Simulation summary

With DFT (r2SCAN), we obtain for In substituting for Zn in Zn2Sn2NAs3 in C2 (1 in 8) an a of 12.45 Å, a b-axis lattice constant of 5.665 Å, a length of lattice vector c of 5.637 Å, an average nearest-neighbor distance at the doped site of 2.212 Å and a change in average atomic volume of 2.236 %.

Calculations on Ge substituting for As in a sheet of AsP (1 in 24) with hybrid DFT (HSE06) yield a calculated maximum bandgap in the neighbourhood of the Fermi energy of 1.581 eV and a calculated highest occupied to lowest unoccupied eigenvalue gap of 0.000 eV.

Calculations on a neutral vacancy on the Zr sublattice (VZr) in trigonal Zr2Ta3WC6 in #164 (36-atom cell) with DFT (r2SCAN) yield a density of states within about 0.4 eV of the Fermi energy of 0.237 states/eV per atom.

With optPBE-vdW, we obtain for a neutral vacancy on the In sublattice (VIn) (site 1 of 2) in rhombohedral CaIn2SnO6 in #146 (30-atom cell) (remark: doubtful: the cell, or its vacuum, may be too small for this result) a highest spin magnetic moment among all atomic sites of 0.765 Bohr magnetons.

With N12, we obtain for monoclinic GaAl2AsSb2 in #8 a m_e* of 0.19 mₑ.

Calculations on an isolated sheet of monoclinic Ge3As2P in #12 (1 layer) with MACE-MPA-0+D3(BJ) (machine-learned potential) yield a formation enthalpy of 0.10 eV per atom.

With r2SCAN+rVV10, we obtain for As replacing Si (AsSi) in magnesium metasilicate post-perovskite (1 in 12) a total spin magnetic moment of the cell of 1 Bohr magnetons and a highest spin magnetic moment among all atomic sites of 0.211 Bohr magnetons.

With DFT (r2SCAN), we obtain for rhombohedral InGa2BAs4 in #160 a density of states within about 0.4 eV of the Fermi energy of 0.037 states/eV per atom.

With HISS, we obtain for the (11-20) surface of BaCdOPo in P63mc (11.1 Å film) a calculated band gap of 2.47 eV.

Calculations on tetragonal Zn2In3 in #127 with DFT (r2SCAN) yield a formation enthalpy of 0.08 eV per atom.

With SevenNet-l3i5 (machine-learned potential), we obtain for a neutral vacancy on the Pt sublattice (VPt) in tetragonal RuPtNiAl3 in #99 (24-atom cell, from the pure elements) a formation energy of 1.76 eV.

With B1WC, we obtain for orthorhombic Cu3TaSe2Te2 in #35 a calculated maximum bandgap in the neighbourhood of the Fermi energy of 2.031 eV and a calculated highest occupied to lowest unoccupied eigenvalue gap of 2.031 eV.